Calculated properties

Q: What does r2SCAN+rVV10 give for BuSH adsorbed on bare Mo(110) (coverage 0.89 per nm², intact) (remark: at best metastable, as a reacted form is lower in r2SCAN+rVV10)?
A: The shortest bond from adsorbate S to surface Mo is 2.42 angstrom, the largest S-C bond length change upon adsorption is 0.032 angstrom, the largest S-H bond length change upon adsorption is 0.018 angstrom and the largest C-H bond length change upon adsorption is 0.010 angstrom.